formula & space group & method & magnetization M [Bohr magnetons per atom] \\
\hline
Pb3SSe2 & #63 & r2SCAN+rVV10 & 0.00 \\
glaserite-type MoO4Tl2 & #164 & r2SCAN & 0.00 \\
La12O36PuW5 & #2 & r2SCAN & 0.04 \\
As2O5 & #15 & r2SCAN & 0.00 \\